- LaMoO4F [P21/c]: HSE theoretical bandgap energy 5.5 eV
- K2PtTe2 (potassium platinum telluride) [Immm, #71]: r2SCAN+rVV10 V/N 34 A^3/atom
- Nb2MnRh9 [P4/mmm]: r²SCAN ΔEf -0.5 eV per atom
- intermetallic TiPd12Sn3 [P4/mmm, #123]: r²SCAN ε1 at 633 nm -5.4, dielectric loss factor ε″ at 633 nm wavelength 38
- intermetallic CaLaMg2 [Fm-3m, #225]: r²SCAN stiffness matrix element C11 43.3 GPa, stiffness matrix element C12 24.7 GPa, stiffness matrix element C44 30.9 GPa
- BaAgF6 (barium silver fluoride) [R-3m, #166]: r²SCAN distance between the nearest silver and fluorine atoms 1.97 Å, distance between the nearest barium and fluorine atoms 2.95 Å
- IrS4 (iridium sulfide) [P21/c, #14]: r2SCAN+rVV10 stiffness matrix element C44 48.6 GPa, stiffness matrix element C55 26.5 GPa, stiffness matrix element C66 24.4 GPa, stiffness matrix element C15 -9.8 GPa, stiffness matrix element C25 -1.0 GPa, stiffness matrix element C35 -38.7 GPa
- BaNd2PtO5 [P4/mbm]: r²SCAN bulk modulus B0 137 GPa
- TiCuP [Pnma]: r²SCAN bulk modulus B0 167 GPa
- C9H10N4O3 [P-1]: r2SCAN+rVV10 bulk modulus B0 13 GPa
- Rb2PbPuS4 (rubidium lead plutonium sulfide) [P2/m, #10]: r2SCAN+rVV10 V/N 29 A^3/atom
- Rb3MgNp3S8 (rubidium magnesium neptunium sulfide) [C2/m, #12]: HSE theoretical bandgap energy 0.9 eV